Computed values

We ran ωB97M-V//ωB97X-D3(BJ) on the pre-reactive complex in the gas-phase insertion reaction of IrH(PF₃)₄ with SiH₂ to give Ir(SiH₃)(PF₃)₄ (singlet spin state) (remark: not checked against measurements) and found that its H(298 K) − ΣH(free reactants, 298 K) is -52.4 kJ/mol.
We ran r2SCAN on an O atom (bonded to 3 In and 1 Zn; 3.73 Å from the defect) at interstitial H (charge +1; as a hydroxyl; nearest metals Ga at 2.6 Å, In at 2.6 Å, In at 2.8 Å, In at 3.0 Å and In at 3.3 Å) in a-InGaZnO (In:Ga:Zn = 4:1:1) (remark: not checked against measurements; a learned potential made the glass; the structure isn't a minimum in HSE06; includes a lasting rearrangement of the glass; without the cell's charged background, about 0.2 eV higher per unit of positive charge; with the core hole its sign may differ) and found that its O 1s binding energy shift in the initial-state approximation, relative to the O mean in the pristine film is 0.53 eV and its defect-induced initial-state shift in the O 1s binding energy of the same atom is 0.15 eV.
When a surface Ti atom (bonded to 5 N, and to N of the adsorbate; 0.2 Å above the adsorbate-free surface's top heavy atom) beside the adsorbed product of the step NH3 → NH2* + H* (NH3 dissociates at a bond to H) on bare, unpassivated (100) TiN (0.86 nm⁻² coverage) is calculated with r2SCAN on r2SCAN+rVV10 geometries (remark: the program warned about the relaxation's electronic state; the product may have lower forms), the atoms-in-molecules (AIM) charge on Ti in the ground state is 2.00 e and the Ti Bader charge (core-hole state, incl. hole charge) is 1.63 e.
We ran r2SCAN on wurtzite CdS (P63mc) with Cl on 6.25% of the S sites (1.2×10²¹ cm⁻³) (periodic array of neutral dopants, at the undoped r2SCAN+rVV10 lattice, no spin-orbit coupling) (remark: the same calculation in HSE06 missed its lab check) and found that its Fermi energy referenced to the VBM is 2.858 eV, its optical band gap widening is 1.428 eV, its electron effective mass from the plasma frequency is 0.515 mₑ and its Drude plasma frequency is 1.83 eV.
We ran r2SCAN on the complex formed by a phosphorus atom occupying a silicon lattice site and an aluminum atom occupying a silicon lattice site in Si₂N₂O (disilicon dinitride oxide) [Cmc2₁, no. 36] (charge 0, atom: P with 1 O at 1.52 Å and 3 N at 1.65 Å, part of the defect) and found that its QTAIM atomic charge of P in the ground state is 3.56 e.
We ran RPBE//r2SCAN+rVV10 on the removal of one surface atom as TaO2(g) on initially bare Ta(110), after adsorbing 19.6 O per nm² (0.92 nm² cell) (remark: not checked against measurements; a rebuilt layer, which a real surface needn't reach; an upper bound) and found that its E_removal (easiest site found, any ligands from the surface) is 7.37 eV.
When thermal ALD of Pt on Pt(111) from Pt(CH3)2(cod), then NH3, then H2 (doses: 10 Pa for 2 s then 100 Pa for 10 s then 100 Pa for 10 s, with 5 s purges, cod: 1,5-cyclooctadiene) is calculated with a mean-field microkinetic model on rev-vdW-DF2 (worse than guessing on published processes) (remark: this model missed its lab check; the precursor already loosens a ligand as it lands; the model has no sink for the precursor's carbon, so any that stays limits growth; no growth of Pt, with solid C favoured; that may be false, as this functional puts deposition too far uphill), the net Pt atom uptake per ALD cycle at 200 °C is 0.00 atoms/nm².
When a phosphorus atom occupying an aluminum lattice site in luzonite Ga₀.₇₅Al₀.₂₅As (atomically ordered alloy, each species in equilibrium with its pure elemental phase) is calculated with rev-vdW-DF2 with HSE06 band edges (remark: not checked against measurements), the defect formation energy at mid-gap is 2.71 eV and the stable charge state q at midgap EF is 1 e.